First-principles data

the gas-phase silylation WO2Cl2 + SiHCl3 → WO2(SiCl3)Cl + HCl / ωB97X-D3(BJ) / r(W–Si) for the bond formed in the first product 2.54 Å / Mayer bond order between the newly bonded W and Si atoms in the first product 0.86 / Hirshfeld stockholder charge on the first product's tungsten atom 0.67 e / r(H–Cl) for the bond formed in the second product 1.28 Å / Mayer bond order of the new H-Cl bond in the second product 0.99